DFT results

r2SCAN+rVV10 predicts that one Zr atom on free-standing monolayer h-BN with a four-atom hole (one N and its three neighbours) whose 6 rim atoms each carry one H (at the transition state for passing through) has a shortest Zr-B distance of 2.65 Å and an energy required to deform the sheet of 1.56 eV.